Q: What does r2SCAN-D4//ωB97X-D3(BJ) give for gaseous AlH2Me (name: dihydrido(methyl)aluminium) (remark: this method's mean absolute error is over its lab check's limit)?
A: The first vertical ionization energy is 10.23 eV.

Task: estimate the ωB97M-V//ωB97X-D3(BJ) result for gaseous Ir(acac)(CO) (name: (acetylacetonato)(carbonyl)iridium) (remark: not checked against measurements).
Answer: first vertical ionization energy 7.51 eV, adiabatic ionization energy 7.34 eV, vertical electron affinity EA_v 0.97 eV, EA (adiabatic) 1.57 eV and first VDE of the corresponding monoanion 2.17 eV